* slab model of the orthorhombic Pca21 Hf₀.₅Zr₀.₅O₂ (100) surface (free-standing, 6 cation layers), polar axis c, Hf and Zr in alternate planes, 1 × (3 O replaced by 2 N) on each face per 26 Å² cell: HSE06 on r²SCAN+rVV10 geometries (remark: not checked against measurements; the k-mesh can miss a band edge) χ (P⁺ surface) 3.28 eV